Simulation summary

Task: estimate the r2SCAN+rVV10 result for a vacuum-separated HfO₂ (201) slab containing 8 cation planes and constructed from the antipolar orthorhombic structure (space group Pbca) (indexing cell: 10.0 × 5.2 × 5.0 Å, adsorbates: none) (remark: not checked against measurements).
Answer: average bond length d_avg of surface O coordinated to 2 metal atoms 2.05 angstrom, mean Bader charge of 2-coordinate oxygen at the surface -1.32 e, average bond length d_avg of surface O coordinated to 3 metal atoms 2.12 angstrom and mean Bader charge of 3-coordinate oxygen at the surface -1.31 e

Task: estimate the r2SCAN+rVV10 result for a free-standing (100) film of 12 cation layers cut from monoclinic (P21/c) Hf0.5Zr0.5O2 (Hf and Zr in alternate planes, bare) (remark: not checked against measurements).
Answer: average bond length d_avg of surface O coordinated to 2 metal atoms 1.97 angstrom, mean Bader charge of 2-coordinate oxygen at the surface -1.21 e, average bond length d_avg of surface O coordinated to 4 metal atoms 2.24 angstrom and mean Bader charge of 4-coordinate oxygen at the surface -1.38 e

Task: estimate the r2SCAN+rVV10 result for a free-standing (011) film of 8 cation layers cut from polar orthorhombic (Pca21) ZrO2 (polar axis c, 1×2 cell, with 1 × (OH⁻ added on the positive face and H⁺ added on the negative face) per 76 Å² cell) (remark: not checked against measurements).
Answer: mean d(M–O_2c) at the P⁺ surface 2.00 angstrom, ⟨q_Bader⟩ of O_2c at the positive polar surface -1.26 e, mean d(M–O_3c) at the P⁺ surface 2.14 angstrom, ⟨q_Bader⟩ of O_3c at the positive polar surface -1.31 e, mean d(M–O_4c) at the P⁺ surface 2.21 angstrom and ⟨q_Bader⟩ of O_4c at the positive polar surface -1.36 e